RPBE on rescaled r²SCAN geometries run on Ni2Al3 (P-3m1), S migration by the interstitial mechanism, at rest S takes a site of Ni and pushes that atom out (remark: not checked against measurements; the lowest interstitial has a host atom off its site, which may take a high barrier to reach; in the undisturbed crystal it would dissolve less, bind to vacancies more strongly and perhaps move faster; reaching this path from the most stable site may cost more) finished: classical (001) in-plane migration barrier (no ZPE) = 0.84 eV, diffusion barrier in the (001) plane with r2SCAN zero-point correction = 0.82 eV
r2SCAN run on IrSi (Pnma), He migration by the interstitial mechanism, on the way He takes a site of Si and pushes that atom out (remark: not checked against measurements; the barrier within one plane is at rougher settings; one hop wasn't confirmed by a DFT saddle, so a barrier may be higher) finished: classical (001) in-plane migration barrier (no ZPE) = 1.38 eV, energy barrier to diffusion parallel to the (001) plane including zero-point vibrational energy = 1.34 eV